Calculated properties

orthorhombic C<sub>4</sub>H<sub>4</sub>BBr (P2<sub>1</sub>2<sub>1</sub>2) by derived from the Bethe-Salpeter equation (on r2SCAN's bands) and from G0W0 with the Bethe-Salpeter equation (from r2SCAN) => surplus of the singlet energy over twice the triplet energy 0.07 eV, first triplet excitation energy 1.02 eV
monoclinic diphosphorus trisulfide (P2<sub>1</sub>) by r2SCAN+rVV10 => formation enthalpy -0.17 eV/atom [expt.: P2S3 (phase not stated): formation enthalpy = -19.2 kcal/mol (relative to white phosphorus)]
monoclinic SrTh<sub>2</sub>GeNb<sub>2</sub>O<sub>12</sub> (C2/c) by r2SCAN meta-GGA => net magnetization 0.00 μB per atom
cubic HfPdGe (111) surface (F-43m) by r2SCAN meta-GGA => specific surface energy 1.89 J/m^2